Calculated properties

When the (2 2 1) facet of tetragonal Mo2MnB2 (space group P4/mbm) is calculated with r2SCAN meta-GGA, the work function is 4.5 eV. When hexagonal Ni3In2Ga (space group P6/mmm) is calculated with r2SCAN meta-GGA, the shear modulus is 60 GPa and the Young's modulus is 155 GPa. We ran r2SCAN+rVV10 on AgRh2Ir3Sb4Te8 (space group P-3) and found that its volume is 23 Å³/atom. We ran r2SCAN+U on monoclinic ZnFeOF3 (space group P21/m) and found that its largest atomic moment is 3.87 μB, its magnetisation is 0.00 T and its lead of parallel spins over the best other order is -90 meV per magnetic atom. We ran r2SCAN meta-GGA on rhombohedral Cu3SeS2 (space group R-3m) and found that its root-mean-square Fermi velocity is 4.06 10⁵ m/s, its plasma frequency along a is 4.52 eV, its plasma frequency along b is 4.52 eV and its plasma frequency along c is 2.60 eV. When FeAlN2 (space group P-4m2) is calculated with HSE06 hybrid DFT, the calculated band gap is 1.9 eV. We ran r2SCAN meta-GGA on tetragonal Li6Mg2ZnSi3Te12 (space group I-4) and found that its shear modulus is 12 GPa and its Young's modulus is 32 GPa. We ran the Bethe-Salpeter equation (on r2SCAN's bands, from G0W0's gap) on molybdenum trioxide-II (space group P21/m) and found that its calculated photon energy of the first bright exciton (counted from G0W0's gap) is 3.57 eV. We ran r2SCAN+rVV10 on orthorhombic Cs2BeSnTe4 (space group Fddd) and found that its density is 4.63 g/cm³, its energy above competing phases is 44 meV/atom and its cohesive energy is 3.08 eV/atom. We ran HSE06, without spin-orbit coupling on orthorhombic silicon disulfide (space group Ibam) (wavelength: 248, thickness: 2000, diameter: 50, bias: 3, gap: HSE06, bands: semilocal) and found that its calculated band gap in the photodiode is 4.26 eV. When monoclinic CsHfZr3N2Te4 (space group Pm) is calculated with a learned potential, on a structure that the potential relaxed and DFT didn't, the volume by a learned potential, on a structure that it relaxed and DFT didn't is 24.83 Å³ per atom, the formation energy by a learned potential, on a structure that it relaxed and DFT didn't is -1.230 eV per atom and the energy above rivals by a learned potential, on a structure that it relaxed and DFT didn't is 196 meV per atom. We ran r2SCANh on LiAlTiO4 (space group P212121) and found that its magnetic moment is 0.0 μB/atom. When the (1 0 0) facet of monoclinic BaSrPH (space group P21/c) is calculated with r2SCAN+rVV10, the surface energy is 0.7 J/m2. When GaAlO3 (space group R-3) (temperature: 300, bands: hse06, carriers: electrons, doping: 19) is calculated with AMSET (r2SCAN's bands fitted to HSE06's, with spin-orbit coupling), the mobility of electrons at 300 K by AMSET is 255 cm²/(V s), the mobility of electrons at 300 K by AMSET along the second-best axis is 252 cm²/(V s), the share of polar phonons in the pure crystal's scattering of electrons at 300 K is 91 %, the rate at which polar phonons scatter electrons in the pure crystal at 300 K is 18.0 per ps, the mobility with 10¹⁹ electrons per cm³ at 300 K by AMSET is 143 cm²/(V s) and the conductivity with 10¹⁹ electrons per cm³ at 300 K by AMSET is 229 S/cm. We ran r2SCAN+rVV10 on rhombohedral SnCl3 (space group R-3c) and found that its density is 3.45 g/cm³, its energy above competing phases is 103 meV/atom, its cohesive energy is 2.94 eV/atom and its states at Fermi level is 0.41 per eV per atom. When the (11-20) facet of trigonal Zn(OH)2·H2O (space group P31c) is calculated with r2SCAN meta-GGA, the surface energy is 0.3 J/m2. We ran HSE06 hybrid DFT on galenobismutite (PbBi2S4) and found that its calculated band gap is 1.6 eV. We ran r2SCANh on orthorhombic LiZnTaO4 (space group Imma) and found that its formation energy is -2.5 eV/atom. We ran r2SCAN meta-GGA on Cs4NbInP4 (space group I222) (temperature: 300) and found that its lattice thermal conductivity in its best direction at 300 K by the Boltzmann equation in r2SCAN is 0.95 W/(m K), its mean lattice thermal conductivity with one isotope of each element at 300 K by the Boltzmann equation in r2SCAN is 0.53 W/(m K), its share of the heat-carrying phonons' scattering that is by four-phonon collisions at 300 K by the Boltzmann equation in r2SCAN is 12.1 %, its free path beyond which half of the heat is carried at 300 K by the Boltzmann equation in r2SCAN is 4.1 nm, its lattice thermal conductivity along a at 300 K by the Boltzmann equation in r2SCAN is 0.34 W/(m K) and its lattice thermal conductivity along b at 300 K by the Boltzmann equation in r2SCAN is 0.28 W/(m K). We ran r2SCAN+rVV10 on hexagonal K2PtTe (space group P63/mmc) and found that its magnetic moment is 0.0 μB/atom. We ran r2SCAN meta-GGA on hexagonal Os3IrB4 (space group P-6m2) and found that its formation energy is -0.2 eV/atom. When Ca7Si16O39 (space group R-3) is calculated with r2SCAN meta-GGA, the density is 2.34 g/cm³, the energy above competing phases is 82 meV/atom and the cohesive energy is 6.31 eV/atom. When the (1 0 1) facet of monoclinic Ge3P5 (space group C2/m) is calculated with r2SCAN meta-GGA, the surface energy is 0.1 J/m2. We ran r2SCAN, intrinsic part, bands filled at 300 K on B19 WIr (space group Pmma) and found that its spin Hall conductivity in r2SCAN is -223 ħ/e S/cm and its spin Hall conductivity in r2SCAN with the spin along its own flow is 155 ħ/e S/cm. We ran Meep, on r2SCAN+U with the gap of HSE06 on orthorhombic CuPdO2 (space group Pmna) and found that its wire-grid extinction ratio at 365 nm is 14.3 dB and its wire-grid transmittance at 365 nm is 76 %. When rhombohedral Al4Si (space group R-3m) is calculated with r2SCAN meta-GGA, the formation energy is 0.1 eV/atom. When the (301) surface of Lu2Y2C3 (space group I213) is calculated with r2SCAN meta-GGA (remark: may be polar), the surface energy is 1.5 J/m2. When tetragonal Hf2(BO4)(PO4) (space group I-4m2) (temperature: 300) is calculated with r2SCAN meta-GGA, the lattice thermal conductivity in its best direction at 300 K by the Boltzmann equation in r2SCAN is 20.89 W/(m K), the mean lattice thermal conductivity with one isotope of each element at 300 K by the Boltzmann equation in r2SCAN is 18.41 W/(m K), the share of the heat-carrying phonons' scattering that is by four-phonon collisions at 300 K by the Boltzmann equation in r2SCAN is 3.8 %, the free path beyond which half of the heat is carried at 300 K by the Boltzmann equation in r2SCAN is 94.4 nm, the lattice thermal conductivity along a at 300 K by the Boltzmann equation in r2SCAN is 16.99 W/(m K) and the lattice thermal conductivity along b at 300 K by the Boltzmann equation in r2SCAN is 16.99 W/(m K). When the (1 0 1) facet of chalcopyrite silver aluminum selenide (space group I-42d) is calculated with r2SCAN meta-GGA, the surface energy is 0.4 J/m2. We ran HSE06 hybrid DFT on ullmannite-type BiIrTe and found that its calculated least direct gap is 1.25 eV. We ran HSE06 hybrid DFT on LaBeB3O7 (space group Pc) and found that its calculated band gap is 7.3 eV. We ran HSE06 hybrid DFT on monoclinic ThHfO4 (space group P21/c) and found that its calculated band gap is 6.2 eV.